Simulation summary

Q: What does DFT-r2SCAN give for YAu8Al4 [I4/mmm]?
A: The modulus of elasticity in shear is 32.2 GPa, the Young modulus is 88.4 GPa, the Poisson ratio is 0.37, the volumetric mass density is 12.9 g/cc, the bulk modulus is 116 GPa and the universal anisotropy index A^U is 0.96.